Calculated properties

Q: What does r2SCAN+rVV10 give for Fr2Rb2OBr2 (space group I4/mmm)?
A: The net moment is 0.00 μB per atom.

Task: estimate the r²SCAN result for Nb2Os3Ti (space group P4/mmm).
Answer: net moment 0.00 μB per atom

Q: What does r²SCAN give for FeB2 (space group P6/mmm)?
A: The net moment is 0.67 μB per atom.

Task: estimate the GGA-PBE result for NaGdTiO4 (space group P4/nmm).
Answer: net moment 0.00 μB per atom

Task: estimate the r²SCAN result for KMn2O6Yb (space group Cmmm).
Answer: net moment 0.00 μB per atom

Q: What does GGA-PBE give for ilmenite-type O3SiZn (space group R-3)?
A: The net moment is 0.00 μB per atom.

Task: estimate the r²SCAN result for Nd4ZnGa3 (space group Im-3m) (remark: 4f moments left out).
Answer: net moment 0.00 μB per atom

Q: What does r²SCAN give for MnPdSi (space group Pnma)?
A: The net moment is 1.09 μB per atom.